Computed values

According to PBE+D3, trigonal Al2NP (space group P3m1, trigonal) (under 5 GPa pressure) has a V/N of 14.4 Å^3/atom.

According to DFT-PBEsol, tetragonal Pb2SnHgTe4 (space group P4/mmm, tetragonal) ((110) plane strained biaxially by +1.5%) has a V/N of 32.1 Å^3/atom.

At the SevenNet-l3i5 (machine-learned potential) level, K2TaNbO6 (space group P4mm) (-2% biaxial strain in the (001) plane) shows a V/N of 13.3 Å^3/atom.

At the DFT-r2SCAN level, orthorhombic Sn3SiGe2 (space group Imm2, orthorhombic) ((001) plane strained biaxially by +1%) shows a computed E_g of 0.00 eV.